B3-type Zn0.67Mg0.33O:Sn with cation-site occupancies of 2.08% Sn and 2.08% compensating vacancies, σ = 0, single SQS configuration, Zn30Mg16SnO48 by DFT (r2SCAN) (remark: not checked against measurements) → relative energy with respect to the wurtzite phase 40.2 meV per formula unit
CH2CN adsorbed on Co/Si-terminated CoSi2(110) by rev-vdW-DF2 → shortest C-Si distance (adsorbate C, surface Si) 1.97 Å, shortest N-Si distance (adsorbate N, surface Si) 1.85 Å, d_C–H of the adsorbed species 1.10 Å, r(C–C) within the adsorbate 1.47 Å, d_C–N of the adsorbed species 1.33 Å